DFT results

* orthorhombic Mg2HfIn4 in Cmmm: r2SCAN absorptive part of the interband relative permittivity at 3 eV 16, absorptive part of the interband relative permittivity at 5 eV 5.7
* orthorhombic Mg3TiPt4 in Pmma: r2SCAN absorptive part of the interband relative permittivity at 0.5 eV 44, absorptive part of the interband relative permittivity at 0.75 eV 56, absorptive part of the interband relative permittivity at 1 eV 51, absorptive part of the interband relative permittivity at 1.25 eV 34, absorptive part of the interband relative permittivity at 1.5 eV 26, absorptive part of the interband relative permittivity at 2 eV 25
* tetragonal CaPtGa3 in I4mm: r2SCAN absorptive part of the interband relative permittivity at 3 eV 7.9, absorptive part of the interband relative permittivity at 5 eV 6.3
* tetragonal Zr4NiGe in I422: r2SCAN absorptive part of the interband relative permittivity at 3 eV 12, absorptive part of the interband relative permittivity at 5 eV 9.0
* LiSmGe2 in Pnma: r2SCAN absorptive part of the interband relative permittivity at 0.5 eV 17, absorptive part of the interband relative permittivity at 0.75 eV 19, absorptive part of the interband relative permittivity at 1 eV 21, absorptive part of the interband relative permittivity at 1.25 eV 15, absorptive part of the interband relative permittivity at 1.5 eV 16, absorptive part of the interband relative permittivity at 2 eV 16
* α-cerium trialuminide in P63/mmc: r2SCAN absorptive part of the interband relative permittivity at 0.5 eV 53, absorptive part of the interband relative permittivity at 0.75 eV 43, absorptive part of the interband relative permittivity at 1 eV 46, absorptive part of the interband relative permittivity at 1.25 eV 39, absorptive part of the interband relative permittivity at 1.5 eV 33, absorptive part of the interband relative permittivity at 2 eV 23
* tetragonal Sr2Cu3AlGe4 in P-4m2: r2SCAN absorptive part of the interband relative permittivity at 0.5 eV 46, absorptive part of the interband relative permittivity at 0.75 eV 26, absorptive part of the interband relative permittivity at 1 eV 14, absorptive part of the interband relative permittivity at 1.25 eV 11, absorptive part of the interband relative permittivity at 1.5 eV 9.7, absorptive part of the interband relative permittivity at 2 eV 10
* cubic TiMnFeGa in F-43m: r2SCAN absorptive part of the interband relative permittivity at 3 eV 17, absorptive part of the interband relative permittivity at 5 eV 10
* orthorhombic Mg2CuAu5 in Pbam: r2SCAN absorptive part of the interband relative permittivity at 3 eV 8.0, absorptive part of the interband relative permittivity at 5 eV 4.1
* orthorhombic Sr2Pt4In3 in Cmce: r2SCAN absorptive part of the interband relative permittivity at 3 eV 9.6, absorptive part of the interband relative permittivity at 5 eV 5.5
* half-Heusler HoPdBi: r2SCAN absorptive part of the interband relative permittivity at 0.5 eV 7.1, absorptive part of the interband relative permittivity at 0.75 eV 7.5, absorptive part of the interband relative permittivity at 1 eV 7.6, absorptive part of the interband relative permittivity at 1.25 eV 8.7, absorptive part of the interband relative permittivity at 1.5 eV 13, absorptive part of the interband relative permittivity at 2 eV 17
* tetragonal ScTaPd14 in P4/mmm: r2SCAN absorptive part of the interband relative permittivity at 3 eV 16, absorptive part of the interband relative permittivity at 5 eV 6.3
* Ba2Au4Zn3In in P-4m2: r2SCAN absorptive part of the interband relative permittivity at 0.5 eV 78, absorptive part of the interband relative permittivity at 0.75 eV 56, absorptive part of the interband relative permittivity at 1 eV 39, absorptive part of the interband relative permittivity at 1.25 eV 25, absorptive part of the interband relative permittivity at 1.5 eV 26, absorptive part of the interband relative permittivity at 2 eV 17
* monoclinic Zr8C4N3 in C2/m: r2SCAN absorptive part of the interband relative permittivity at 0.5 eV 38, absorptive part of the interband relative permittivity at 0.75 eV 33, absorptive part of the interband relative permittivity at 1 eV 30, absorptive part of the interband relative permittivity at 1.25 eV 22, absorptive part of the interband relative permittivity at 1.5 eV 16, absorptive part of the interband relative permittivity at 2 eV 15
* monoclinic Y6CuS5 in C2/m: r2SCAN absorptive part of the interband relative permittivity at 0.5 eV 34, absorptive part of the interband relative permittivity at 0.75 eV 35, absorptive part of the interband relative permittivity at 1 eV 33, absorptive part of the interband relative permittivity at 1.25 eV 29, absorptive part of the interband relative permittivity at 1.5 eV 19, absorptive part of the interband relative permittivity at 2 eV 9.0
* orthorhombic Y2ScNi in Pnma: r2SCAN absorptive part of the interband relative permittivity at 0.5 eV 58, absorptive part of the interband relative permittivity at 0.75 eV 40, absorptive part of the interband relative permittivity at 1 eV 31, absorptive part of the interband relative permittivity at 1.25 eV 25, absorptive part of the interband relative permittivity at 1.5 eV 24, absorptive part of the interband relative permittivity at 2 eV 17
* tetragonal Y2Au4CdIn in P4/mmm: r2SCAN absorptive part of the interband relative permittivity at 3 eV 6.1, absorptive part of the interband relative permittivity at 5 eV 6.6
* ScHCl in R-3m: r²SCAN+rVV10 absorptive part of the interband relative permittivity at 3 eV 1.6, absorptive part of the interband relative permittivity at 5 eV 1.6
* rhombohedral Sr2Au17 in R-3m: r2SCAN absorptive part of the interband relative permittivity at 0.5 eV 133, absorptive part of the interband relative permittivity at 0.75 eV 68, absorptive part of the interband relative permittivity at 1 eV 37, absorptive part of the interband relative permittivity at 1.25 eV 22, absorptive part of the interband relative permittivity at 1.5 eV 18, absorptive part of the interband relative permittivity at 2 eV 8.5
* orthorhombic Nb3Ag in Cmmm: r2SCAN absorptive part of the interband relative permittivity at 3 eV 16, absorptive part of the interband relative permittivity at 5 eV 13
* tetragonal LuMn2Si2 in I4/mmm: r2SCAN absorptive part of the interband relative permittivity at 3 eV 14, absorptive part of the interband relative permittivity at 5 eV 8.0
* tetragonal MgZr2As2 in P4/mbm: r2SCAN absorptive part of the interband relative permittivity at 3 eV 16, absorptive part of the interband relative permittivity at 5 eV 13
* hexagonal Sc2NiAl3 in P63/mmc: r2SCAN absorptive part of the interband relative permittivity at 0.5 eV 74, absorptive part of the interband relative permittivity at 0.75 eV 47, absorptive part of the interband relative permittivity at 1 eV 30, absorptive part of the interband relative permittivity at 1.25 eV 24, absorptive part of the interband relative permittivity at 1.5 eV 23, absorptive part of the interband relative permittivity at 2 eV 22
* tetragonal LiSrMgSn2 in I-4m2: r2SCAN absorptive part of the interband relative permittivity at 3 eV 12, absorptive part of the interband relative permittivity at 5 eV 6.5
* monoclinic Ba8PdPt2In in P2/m: r2SCAN absorptive part of the interband relative permittivity at 0.5 eV 24, absorptive part of the interband relative permittivity at 0.75 eV 25, absorptive part of the interband relative permittivity at 1 eV 25, absorptive part of the interband relative permittivity at 1.25 eV 20, absorptive part of the interband relative permittivity at 1.5 eV 17, absorptive part of the interband relative permittivity at 2 eV 9.0
* hcp sodium: r2SCAN absorptive part of the interband relative permittivity at 0.5 eV 0.31, absorptive part of the interband relative permittivity at 0.75 eV 0.43, absorptive part of the interband relative permittivity at 1 eV 0.34, absorptive part of the interband relative permittivity at 1.25 eV 0.23, absorptive part of the interband relative permittivity at 1.5 eV 0.14, absorptive part of the interband relative permittivity at 2 eV 0.09
* tetragonal ScCo4Si2 in P42/mnm: r2SCAN absorptive part of the interband relative permittivity at 0.5 eV 84, absorptive part of the interband relative permittivity at 0.75 eV 51, absorptive part of the interband relative permittivity at 1 eV 34, absorptive part of the interband relative permittivity at 1.25 eV 29, absorptive part of the interband relative permittivity at 1.5 eV 35, absorptive part of the interband relative permittivity at 2 eV 27
* orthorhombic BaRhSb2 in Cmcm: r²SCAN+rVV10 absorptive part of the interband relative permittivity at 0.5 eV 44, absorptive part of the interband relative permittivity at 0.75 eV 33, absorptive part of the interband relative permittivity at 1 eV 20, absorptive part of the interband relative permittivity at 1.25 eV 16, absorptive part of the interband relative permittivity at 1.5 eV 14, absorptive part of the interband relative permittivity at 2 eV 14
* hexagonal LuNi2Al3 in P6/mmm: r2SCAN absorptive part of the interband relative permittivity at 3 eV 12, absorptive part of the interband relative permittivity at 5 eV 8.5
* tetragonal SrRhPdGe2 in I-4m2: r2SCAN absorptive part of the interband relative permittivity at 0.5 eV 74, absorptive part of the interband relative permittivity at 0.75 eV 32, absorptive part of the interband relative permittivity at 1 eV 20, absorptive part of the interband relative permittivity at 1.25 eV 13, absorptive part of the interband relative permittivity at 1.5 eV 12, absorptive part of the interband relative permittivity at 2 eV 10
* tetragonal Ba2MgGa3Al4 in P-4m2: r2SCAN absorptive part of the interband relative permittivity at 3 eV 18, absorptive part of the interband relative permittivity at 5 eV 4.7
* tetragonal Zr2NbCu in P4/mmm: r2SCAN absorptive part of the interband relative permittivity at 0.5 eV 85, absorptive part of the interband relative permittivity at 0.75 eV 55, absorptive part of the interband relative permittivity at 1 eV 46, absorptive part of the interband relative permittivity at 1.25 eV 37, absorptive part of the interband relative permittivity at 1.5 eV 23, absorptive part of the interband relative permittivity at 2 eV 18